Simulation summary

MgCl2 surface with (10-14) orientation, ligand transfer Cl* + HBr → Br* + HCl, which hands Br to a top Mg atom (originally bonded to 5 Cl), surface area of 1.56 nm² per cell by r²SCAN+rVV10 -> length of the new Br-Mg bond in the product 2.54 Å